{"compound": "Ga3Sc5", "space_group": "C2/m", "method": "r2SCAN", "magnetic moment [μB/atom]": 0.0}
{"compound": "CIn3Zr5", "space_group": "P6_3/mcm", "method": "r2SCAN", "magnetic moment [μB/atom]": 0.0}